r2SCAN gives Ta vacancy (Va_Ta) diffusion in Ta2N [P-31m] (self-diffusion, μ limits set by elemental reference phases or by vacancy formation energy reaching zero, no competing compounds included) (remark: this method missed its lab check; diffusion in real samples may be far faster) an activation energy of diffusion with equilibrium vacancies (Ta-rich) of 6.21 eV and an activation energy of diffusion with equilibrium vacancies (N-rich) of 4.67 eV.
RPBE on r²SCAN geometries gives W diffusing by the vacancy mechanism in RuAl [Pm-3m] (substitutional on the Al site, paired with an Al vacancy, chemical potentials limited by the elemental phases or spontaneous vacancy formation, competing compounds neglected) (remark: the same calculation in r2SCAN missed its lab check; the vacancy wasn't relaxed in its final electronic state; diffusion in real samples may be far faster) an activation energy of diffusion with equilibrium vacancies (Ru-rich) of 6.50 eV and an activation energy of diffusion with equilibrium vacancies (Al-rich) of 7.76 eV.
r2SCAN gives Cu diffusing by the vacancy mechanism in NbC [Fm-3m] (substitutional on the Nb site, paired with a Nb vacancy, chemical potentials limited by the elemental phases or spontaneous vacancy formation, competing compounds neglected) (remark: this method missed its lab check; diffusion in real samples may be far faster) an activation energy of diffusion with equilibrium vacancies (Nb-rich) of 6.90 eV and an activation energy of diffusion with equilibrium vacancies (C-rich) of 6.83 eV.
RPBE on r²SCAN geometries predicts that Ni diffusing by the vacancy mechanism in CuAl2 [I4/mcm] (substitutional on the Al site, paired with an Al vacancy, chemical potentials limited by the elemental phases or spontaneous vacancy formation, competing compounds neglected) (remark: the same calculation in r2SCAN missed its lab check; diffusion in real samples may be far faster) has an activation energy of diffusion with equilibrium vacancies (Cu-rich) of 1.64 eV and an activation energy of diffusion with equilibrium vacancies (Al-rich) of 1.87 eV.
optB86b-vdW on r²SCAN geometries gives Co diffusing by the vacancy mechanism in TiSi2 [Fddd] (at a Ti lattice site with a paired Ti vacancy, cell axes ordered a < b < c, rich limits bounded by the pure elements or by spontaneously forming vacancies, no competing compounds included) (remark: the same calculation in r2SCAN missed its lab check; a structure wasn't relaxed in its final electronic state; an upper bound; diffusion in real samples may be far faster) an activation energy of diffusion with equilibrium vacancies (Ti-rich) of 7.59 eV and an activation energy of diffusion with equilibrium vacancies (Si-rich) of 5.94 eV.
RPBE on r²SCAN geometries predicts that Ru migration by the vacancy mechanism in WC [P-6m2] (on W's site, paired with a vacancy of W, rich limits set by the pure elements or spontaneous vacancies, ignoring other compounds) (remark: the same calculation in r2SCAN missed its lab check; diffusion in real samples may be far faster) has an activation energy of diffusion with equilibrium vacancies (W-rich) of 9.71 eV and an activation energy of diffusion with equilibrium vacancies (C-rich) of 9.30 eV.
optB86b-vdW on r²SCAN geometries predicts that Al diffusing by the vacancy mechanism in NbN [P-6m2] (substitutional on the Nb site, paired with a Nb vacancy, chemical potentials limited by the elemental phases or spontaneous vacancy formation, competing compounds neglected) (remark: the same calculation in r2SCAN missed its lab check; diffusion in real samples may be far faster) has an activation energy of diffusion with equilibrium vacancies (Nb-rich) of 5.98 eV and an activation energy of diffusion with equilibrium vacancies (N-rich) of 3.31 eV.
RPBE on r²SCAN geometries predicts that Ge diffusing by the vacancy mechanism in MoSi2 [I4/mmm] (substitutional on the Si site, paired with a Si vacancy, chemical potentials limited by the elemental phases or spontaneous vacancy formation, competing compounds neglected) (remark: the same calculation in r2SCAN missed its lab check; may not be converged with the cell's size; diffusion in real samples may be far faster) has an activation energy of diffusion with equilibrium vacancies (Mo-rich) of 1.92 eV and an activation energy of diffusion with equilibrium vacancies (Si-rich) of 2.61 eV.
r2SCAN predicts that W migration by the vacancy mechanism in Nb2N [P-31m] (on Nb's site, paired with a vacancy of Nb, rich limits set by the pure elements or spontaneous vacancies, ignoring other compounds) (remark: this method missed its lab check; diffusion in real samples may be far faster) has an activation energy of diffusion with equilibrium vacancies (Nb-rich) of 6.34 eV and an activation energy of diffusion with equilibrium vacancies (N-rich) of 4.76 eV.
optB86b-vdW on r²SCAN geometries predicts that W migration by the vacancy mechanism in MoN [Pnma] (on Mo's site, paired with a vacancy of Mo, axes b < c < a, rich limits set by the pure elements or spontaneous vacancies, ignoring other compounds) (remark: the same calculation in r2SCAN missed its lab check; the perfect host can distort, which makes this less sure; diffusion in real samples may be far faster) has an activation energy of diffusion with equilibrium vacancies (Mo-rich) of 3.90 eV and an activation energy of diffusion with equilibrium vacancies (N-rich) of 2.82 eV.
optB86b-vdW on r²SCAN geometries predicts that Ta vacancy (Va_Ta) diffusion in Ta4N3 [I4/mmm] (an ordered alloy, self-diffusion, rich limits set by the pure elements or spontaneous vacancies, ignoring other compounds) (remark: the same calculation in r2SCAN missed its lab check; diffusion in real samples may be far faster) has an activation energy of diffusion with equilibrium vacancies (Ta-rich) of 4.26 eV and an activation energy of diffusion with equilibrium vacancies (N-rich) of 3.46 eV.
RPBE on r²SCAN geometries predicts that Mo diffusing by the vacancy mechanism in TaC [Fm-3m] (substitutional on the Ta site, paired with a Ta vacancy, chemical potentials limited by the elemental phases or spontaneous vacancy formation, competing compounds neglected) (remark: the same calculation in r2SCAN missed its lab check; a lower path may be missing; diffusion in real samples may be far faster) has an activation energy of diffusion with equilibrium vacancies (Ta-rich) of 7.21 eV and an activation energy of diffusion with equilibrium vacancies (C-rich) of 6.80 eV.
RPBE on r²SCAN geometries predicts that Ag diffusing by the vacancy mechanism in Ti2N [P42/mnm] (substitutional on the Ti site, paired with a Ti vacancy, chemical potentials limited by the elemental phases or spontaneous vacancy formation, competing compounds neglected) (remark: the same calculation in r2SCAN missed its lab check; diffusion in real samples may be far faster) has an activation energy of diffusion with equilibrium vacancies (Ti-rich) of 5.05 eV and an activation energy of diffusion with equilibrium vacancies (N-rich) of 3.28 eV.
r2SCAN predicts that Ti diffusing by the vacancy mechanism in W2C [P-31m] (substitutional on the W site, paired with a W vacancy, chemical potentials limited by the elemental phases or spontaneous vacancy formation, competing compounds neglected) (remark: this method missed its lab check; diffusion in real samples may be far faster) has an activation energy of diffusion with equilibrium vacancies (W-rich) of 4.44 eV and an activation energy of diffusion with equilibrium vacancies (C-rich) of 4.40 eV.
r2SCAN predicts that Co diffusing by the vacancy mechanism in Mo2C [Pbcn] (on the Mo site, paired with a V_Mo, axes a < c < b, rich limits from the pure elements or spontaneous vacancy formation, competing phases ignored) (remark: this method missed its lab check; a lower path may be missing; diffusion in real samples may be far faster) has an activation energy of diffusion with equilibrium vacancies (Mo-rich) of 4.85 eV and an activation energy of diffusion with equilibrium vacancies (C-rich) of 4.60 eV.
r2SCAN predicts that Ag diffusing by the vacancy mechanism in TaN [P-6m2] (substitutional on the Ta site, paired with a Ta vacancy, chemical potentials limited by the elemental phases or spontaneous vacancy formation, competing compounds neglected) (remark: this method missed its lab check; diffusion in real samples may be far faster) has an activation energy of diffusion with equilibrium vacancies (Ta-rich) of 6.12 eV and an activation energy of diffusion with equilibrium vacancies (N-rich) of 3.46 eV.
optB86b-vdW on r²SCAN geometries gives Ag diffusing by the vacancy mechanism in Ta2C [P-3m1] (substitutional on the Ta site, paired with a Ta vacancy, chemical potentials limited by the elemental phases or spontaneous vacancy formation, competing compounds neglected) (remark: the same calculation in r2SCAN missed its lab check; diffusion in real samples may be far faster) an activation energy of diffusion with equilibrium vacancies (Ta-rich) of 7.62 eV and an activation energy of diffusion with equilibrium vacancies (C-rich) of 6.63 eV.
PBEsol on r²SCAN geometries predicts that Au diffusing by the vacancy mechanism in HfN [Fm-3m] (substitutional on the Hf site, paired with a Hf vacancy, chemical potentials limited by the elemental phases or spontaneous vacancy formation, competing compounds neglected) (remark: the same calculation in r2SCAN missed its lab check; diffusion in real samples may be far faster) has an activation energy of diffusion with equilibrium vacancies (Hf-rich) of 5.13 eV and an activation energy of diffusion with equilibrium vacancies (N-rich) of 3.23 eV.
RPBE on r²SCAN geometries gives Ge diffusing by the vacancy mechanism in TiAl3 [I4/mmm] (substitutional on the Al site, paired with an Al vacancy, chemical potentials limited by the elemental phases or spontaneous vacancy formation, competing compounds neglected) (remark: the same calculation in r2SCAN missed its lab check; an upper bound; diffusion in real samples may be far faster) an activation energy of diffusion with equilibrium vacancies (Ti-rich) of 2.57 eV and an activation energy of diffusion with equilibrium vacancies (Al-rich) of 3.09 eV.
r2SCAN gives W migration by the vacancy mechanism in ZrB2 [P6/mmm] (on Zr's site, paired with a vacancy of Zr, rich limits set by the pure elements or spontaneous vacancies, ignoring other compounds) (remark: this method missed its lab check; may not be converged with the cell's size; diffusion in real samples may be far faster) an activation energy of diffusion with equilibrium vacancies (Zr-rich) of 11.25 eV and an activation energy of diffusion with equilibrium vacancies (B-rich) of 8.05 eV.
optB86b-vdW on r²SCAN geometries predicts that Pt diffusing by the vacancy mechanism in NiAl [Pm-3m] (substitutional on the Al site, paired with an Al vacancy, chemical potentials limited by the elemental phases or spontaneous vacancy formation, competing compounds neglected) (remark: the same calculation in r2SCAN missed its lab check; an upper bound; diffusion in real samples may be far faster) has an activation energy of diffusion with equilibrium vacancies (Ni-rich) of 2.59 eV and an activation energy of diffusion with equilibrium vacancies (Al-rich) of 3.66 eV.
r2SCAN predicts that Ag diffusing by the vacancy mechanism in Mo [Im-3m] (substituting for Mo, as a complex with a vacant Mo site) (remark: this method missed its lab check on differences between solutes) has an activation energy of diffusion with equilibrium vacancies of 3.95 eV and an activation energy of diffusion at a fixed vacancy concentration of 0.84 eV.
r2SCAN predicts that Na migration by the vacancy mechanism in Ir [Fm-3m] (on Ir's site, paired with a vacancy of Ir) (remark: this method missed its lab check on differences between solutes) has an activation energy of diffusion with equilibrium vacancies of 4.11 eV and an activation energy of diffusion at a fixed vacancy concentration of 2.46 eV.
RPBE on r²SCAN geometries predicts that Ru diffusing by the vacancy mechanism in TiC [Fm-3m] (substitutional on the C site, paired with a C vacancy, chemical potentials limited by the elemental phases or spontaneous vacancy formation, competing compounds neglected) (remark: the same calculation in r2SCAN missed its lab check; diffusion in real samples may be far faster) has an activation energy of diffusion with equilibrium vacancies (Ti-rich) of 1.68 eV and an activation energy of diffusion with equilibrium vacancies (C-rich) of 2.18 eV.